crystal  symmetry  method  net magnetization [μ_B/atom]
Ca3CoScO6  R-3c  DFT (r2SCAN)  0.00
Ta2SrBa3O9  P6_3/mmc, hexagonal  hybrid DFT (HSE06)  0.00